Simulation summary

HSE06 gives Mn on W's site in 2H-WS2 (P63/mmc) (remark: this charge state isn't settled) a distance from the Mn atom to its nearest neighbour, S (charge +1) of 2.32 Å, a displacement of the Mn atom from the lattice site (charge +1) of 0.01 Å, a distance from the Mn atom to its nearest neighbour, S (charge 0) of 2.28 Å, a displacement of the Mn atom from the lattice site (charge 0) of 0.10 Å, a distance from the Mn atom to its nearest neighbour, S (charge -1) of 2.46 Å and a displacement of the Mn atom from the lattice site (charge -1) of 0.01 Å. DD-RSH-CAM gives a Mn_Mo center in molybdenite (MoS2) (P63/mmc) a distance from the Mn atom to its nearest neighbour, S (charge -2) of 2.46 Å and a displacement of the Mn atom from the lattice site (charge -2) of 0.02 Å.